Calculated properties

* rock-salt CaO (Fm-3m): DFT-LDA (remark: of the electrons alone, at long wavelengths) optical index n 1.97, birefringence magnitude 0.000 [lab value: refractive index 1.84 (lime, cubic, at 589 nm)]
* zircon-type O<sub>4</sub>PTb: HSEsol (remark: of the electrons alone, at long wavelengths) optical index n 1.75, birefringence magnitude 0.0968 [lab value: refractive index 1.866 (at 589 nm, along c)]